Compound; Symmetry; Theory; Result
W2MoS6; P-6m2; r2SCAN+rVV10; "hole mass (in the ab plane) 0.77 m_e; hole mass (along c) 0.78 m_e"
K3Na2I5; Immm; r2SCAN+rVV10; "hole mass (along a) 1.9 m_e; hole mass (along b) 2.2 m_e; hole mass (along c) 6.7 m_e"
C9H23N3Si; P-1; r2SCAN+rVV10; "hole mass (at 8° from c) 3.0 m_e; hole mass (at 8° from b) 12 m_e; hole mass (at 10° from the normal to the bc plane) 24 m_e"
CeCdAsO; P4/nmm; r2SCAN meta-GGA; "hole mass (in the ab plane) 21 m_e; hole mass (along c) 11 m_e"
Tl2Cr2TeSe6; C2/m; r2SCAN+rVV10; "hole mass (at 7° from [101]) 0.19 m_e; hole mass (along b) 1.4 m_e; hole mass (at 17° from [10−1]) 1.5 m_e"
LaUMoO6; P-31c; r2SCAN+U; "hole mass (in the ab plane) 8.1 m_e; hole mass (along c) 12 m_e"
AgSbOS; P21; r2SCAN meta-GGA; "hole mass (along a) 0.41 m_e; hole mass (along b) 0.45 m_e"
NH4Fe3(SO4)2(OH)6; C2; r2SCAN+U+rVV10; "hole mass (along b) 4.3 m_e; hole mass (at 21° from the normal to the ab plane) 14 m_e"
K3NaSn3Se8; P4/nbm; r2SCAN+rVV10; "hole mass (in the ab plane) 1.2 m_e; hole mass (along c) 34 m_e"
FeAl(BO3)2; R-3; r2SCAN+U; "hole mass (in the ab plane) 3.7 m_e; hole mass (along c) 7.2 m_e"
C20H32CoN6O12; P-1; r2SCAN+rVV10; hole mass (at 12° from b) 32 m_e
CaAtBr; C2/m; r2SCAN+rVV10; "hole mass (along b) 0.42 m_e; hole mass (at 5° from c) 5.8 m_e; hole mass (at 5° from the normal to the bc plane) 11 m_e"